Compound	Symmetry	System	Theory	Remark	Result
InP	F-43m	slip by 1/2[1-10] on (110)	LDA on r2SCAN geometries	not checked against measurements	unstable stacking fault energy (also relaxed sideways) 1149 mJ/m²
cubic GaP	F-43m, #216	γ-line for a rigid shift of 1/2[1-10] on the (111) plane, shuffle-type slip, 10×10²⁰ e⁻/cm³ of free carriers	HSE06 on r2SCAN geometries	not checked against measurements	unstable stacking fault energy (relaxed only along the normal) 1190 mJ/m²
AlAs	F-43m	slip by 1/2[1-10] on (111), in the shuffle set, with 2×10²⁰ free electrons per cm³	HSE06 on r2SCAN geometries	not checked against measurements	unstable stacking fault energy (relaxed only along the normal) 1198 mJ/m²
TiGe2	Fddd	slip by [010] on (101), between atomic planes 1.03 Å apart, axes b < a < c	PBEsol on r2SCAN geometries	not checked against measurements	unstable stacking fault energy (relaxed only along the normal) 2282 mJ/m²
tetragonal MoSi₂	I4/mmm, #139	γ-line for a rigid shift of 1/2[1-11] on the (110) plane, glide-plane interlayer distance 2.28 Å, biaxially compressed by 2% parallel to the slip plane	RPBE on r2SCAN geometries	not checked against measurements	unstable stacking fault energy (relaxed only along the normal) 2315 mJ/m²
hexagonal AlN	P6₃mc, #186	γ-line for a rigid shift of 1/3[2-1-10] on the (0001) plane, slip between the widely spaced atomic planes (shuffle)	r2SCAN	not checked against measurements	unstable stacking fault energy (also relaxed sideways) 2752 mJ/m²; fraction of the slip at the energy's maximum (also relaxed sideways) 0.5
cubic InAs	F-43m, #216	γ-line for a rigid shift of 1/2[1-10] on the (111) plane, shuffle plane, 3% compression along the slip-plane normal, work done against that constant stress included	HSE06 on r2SCAN geometries	not checked against measurements; the cell has little or no gap	unstable stacking fault energy (relaxed only along the normal) 893 mJ/m²
cubic Ir	Fm-3m, #225	γ-line for a rigid shift of 1/2[110] on the (001) plane	r2SCAN	not checked against measurements	unstable stacking fault energy (relaxed only along the normal) 1152 mJ/m²; fraction of the slip at the energy's maximum (relaxed only along the normal) 0.35; greatest restoring stress (relaxed only along the normal) 21.51 GPa
C	Fd-3m	slip by 1/6[11-2] on (111), in the glide set, under 2% tensile biaxial strain in the plane	LDA on r2SCAN geometries	not checked against measurements	unstable stacking fault energy (relaxed only along the normal) 5167 mJ/m²; fault energy after the whole slip (relaxed only along the normal) 385 mJ/m²
cubic W	Im-3m, #229	γ-line for a rigid shift of 1/2[11-1] on the (112) plane	PBEsol on r2SCAN geometries	not checked against measurements	unstable stacking fault energy (relaxed only along the normal) 1896 mJ/m²
cubic ZnS	F-43m, #216	γ-line for a rigid shift of 1/2[1-10] on the (110) plane	HSE06 on r2SCAN geometries	not checked against measurements	unstable stacking fault energy (relaxed only along the normal) 1139 mJ/m²
hexagonal Os	P6₃/mmc, #194	γ-line for a rigid shift of 1/3[-12-10] on the (10-10) plane, ε_zz = +3% (z ∥ plane normal), enthalpy at the corresponding fixed σ_zz	RPBE on r2SCAN geometries	not checked against measurements	unstable stacking fault energy (relaxed only along the normal) 984 mJ/m²
cubic NiSi₂	Fm-3m, #225	γ-line for a rigid shift of 1/2[1-10] on the (111) plane, slip between atomic layers separated by 1.55 Å	RPBE on r2SCAN geometries	not checked against measurements; the true top may lie between two points	unstable stacking fault energy (also relaxed sideways) 660 mJ/m²
hexagonal Re	P6₃/mmc, #194	γ-line for a rigid shift of 1/3[1-100] on the (0001) plane, ε_xx = ε_yy = +2%, with x and y in the plane	LDA on r2SCAN geometries	not checked against measurements	unstable stacking fault energy (relaxed only along the normal) 709 mJ/m²; fault energy after the whole slip (relaxed only along the normal) 233 mJ/m²
CoSi2	Fm-3m	slip by 1/2[1-10] on (110), between atomic planes 1.88 Å apart	r2SCAN	not checked against measurements	unstable stacking fault energy (also relaxed sideways) 1248 mJ/m²; fraction of the slip at the energy's maximum (also relaxed sideways) 0.5
hexagonal SiC	P6₃mc, #186	γ-line for a rigid shift of 1/3[-12-10] on the (10-10) plane, slip between atomic layers separated by 1.78 Å	HSE06 on r2SCAN geometries	not checked against measurements	unstable stacking fault energy (relaxed only along the normal) 4346 mJ/m²